With PBEsol, we obtain for ordered AuZn0.25Cd0.75 (R-3m) (remark: doubtful: the cell and its end members may not have kept one structure) an energy of mixing from AuCd and AuZn in the R-3m structure of 19.97 meV/atom.

With PBEsol, we obtain for the (10-10) surface plane of C3 Hf2 Zr1 (P-3m1) (11.3 Å thick) a work function of 3.86 eV.